First-principles data

Ga<sub>3</sub>Al<sub>3</sub>N<sub>3</sub>As<sub>2</sub>P (P31m), biaxial ε<sub>∥</sub> = -1.2%, (0001) plane by PBEsol → electronic DOS in a window of about ±0.4 eV centered on the Fermi energy 0.127 states/eV per atom, ΔE vs. the undeformed cell 3.234 meV/atom, average in-plane stress (σ<sub>xx</sub> + σ<sub>yy</sub>)/2 (tensile > 0) -2.424 GPa
Ti<sub>2</sub>Nb<sub>3</sub>VN<sub>6</sub> (Cm) by PBE → electronic DOS in a window of about ±0.4 eV centered on the Fermi energy 0.469 states/eV per atom, near-E<sub>F</sub> spin polarization 0.98 %, maximum spin magnetic moment on a single atom 0.299 μB
Ba2LaCu3O7 (Pmmm) by LDA (remark: doubtful) → electronic DOS in a window of about ±0.4 eV centered on the Fermi energy 0.352 states/eV per atom
Si<sub>6</sub>Ge<sub>5</sub>Sn (P3m1), uniaxially strained by +2% along [0001], zero transverse strain by GFN1-xTB (tight binding) → electronic DOS in a window of about ±0.4 eV centered on the Fermi energy 0.103 states/eV per atom
ReSnS2Te2 (Imm2), +1% biaxial strain in the (100) plane, other dimensions held by PBEsol → electronic DOS in a window of about ±0.4 eV centered on the Fermi energy 0.399 states/eV per atom, ΔE vs. the undeformed cell 0.863 meV/atom, average in-plane stress (σ<sub>xx</sub> + σ<sub>yy</sub>)/2 (tensile > 0) 0.546 GPa
TiTa<sub>2</sub>NbAl<sub>12</sub> (Pmmm), sheared by +6.75% between the [010] and [001] axes by PBE → electronic DOS in a window of about ±0.4 eV centered on the Fermi energy 0.254 states/eV per atom, ΔE vs. the undeformed cell 23.43 meV/atom, shear stress τ 6.947 GPa
Cu<sub>6</sub>FeGeS<sub>8</sub> (F-43m), under 5 GPa pressure by PBEsol → electronic DOS in a window of about ±0.4 eV centered on the Fermi energy 0.497 states/eV per atom, near-E<sub>F</sub> spin polarization 4.55 %
WAl2NbCo8 (P3m1) by LDA → electronic DOS in a window of about ±0.4 eV centered on the Fermi energy 1.234 states/eV per atom, near-E<sub>F</sub> spin polarization -5.52 %, maximum spin magnetic moment on a single atom 0.276 μB
V<sub>2</sub>WN<sub>3</sub> (P-62c) by PBE (remark: doubtful) → electronic DOS in a window of about ±0.4 eV centered on the Fermi energy 0.373 states/eV per atom
ReMo3S5Se3 (No. 6), under biaxial strain of +1.5% in the (001) plane, other dimensions fixed by PBE → electronic DOS in a window of about ±0.4 eV centered on the Fermi energy 0.287 states/eV per atom
Ti<sub>3</sub>Pd<sub>4</sub>NiSi<sub>8</sub> (Pm), uniaxially strained by -1.5% along [100] by LAK → electronic DOS in a window of about ±0.4 eV centered on the Fermi energy 0.377 states/eV per atom
In<sub>10</sub>GaSn (C2), biaxial ε<sub>∥</sub> = +2.4%, (001) plane by LDA → electronic DOS in a window of about ±0.4 eV centered on the Fermi energy 0.501 states/eV per atom
Ti<sub>8</sub>C<sub>5</sub> (R-3m), uniaxially strained by +1.5% along [0001] by RPBE → electronic DOS in a window of about ±0.4 eV centered on the Fermi energy 0.513 states/eV per atom
NbHf<sub>7</sub>Si<sub>8</sub> (Pmmm) by r2SCAN → electronic DOS in a window of about ±0.4 eV centered on the Fermi energy 0.458 states/eV per atom
Si8C7Ge (P3m1), at 4 GPa by r2SCAN → electronic DOS in a window of about ±0.4 eV centered on the Fermi energy 0.096 states/eV per atom
SrAl<sub>3</sub>Ga (Cmme) by PBE+D3 → electronic DOS in a window of about ±0.4 eV centered on the Fermi energy 0.259 states/eV per atom, energy relative to the I-4m2 ordering -2.799 meV/atom
TaW3S8 (P-6m2) by r2SCAN → electronic DOS in a window of about ±0.4 eV centered on the Fermi energy 0.171 states/eV per atom
HfZrTi<sub>2</sub>N<sub>2</sub> (P2<sub>1</sub>), biaxial ε<sub>∥</sub> = -1.2%, (010) plane by LDA → electronic DOS in a window of about ±0.4 eV centered on the Fermi energy 0.526 states/eV per atom
CrMo<sub>3</sub>N<sub>2</sub> (C2/m), at the lattice parameters of WMo<sub>3</sub>N<sub>2</sub> by LDA (remark: doubtful) → electronic DOS in a window of about ±0.4 eV centered on the Fermi energy 0.749 states/eV per atom
CoAg (P6<sub>3</sub>/mmc), collinear AFM, moments changing sign from one (0001) plane to the next by PBE → electronic DOS in a window of about ±0.4 eV centered on the Fermi energy 1.194 states/eV per atom, maximum spin magnetic moment on a single atom 1.852 μB, energy relative to the ferromagnetically initialized state 21.54 meV per Co atom
PdNi<sub>6</sub>Cu<sub>2</sub>Sn<sub>3</sub> (P-3m1), under 6 GPa pressure by r2SCAN → electronic DOS in a window of about ±0.4 eV centered on the Fermi energy 0.518 states/eV per atom
Ti<sub>3</sub>NbCo<sub>12</sub> (Cmmm), under 10 GPa pressure by vdW-DF-C09 → electronic DOS in a window of about ±0.4 eV centered on the Fermi energy 1.185 states/eV per atom
MgAgN (Pnma), uniaxially strained by -0.8% along [100] by PBEsol → electronic DOS in a window of about ±0.4 eV centered on the Fermi energy 0.162 states/eV per atom, ΔE vs. the undeformed cell 0.167 meV/atom, σ<sub>uniaxial</sub> (tensile > 0) -0.539 GPa
Sr<sub>5</sub>Si<sub>3</sub> (I4/mcm), biaxial ε<sub>∥</sub> = +1.5%, (001) plane by r2SCAN (remark: doubtful) → electronic DOS in a window of about ±0.4 eV centered on the Fermi energy 0.386 states/eV per atom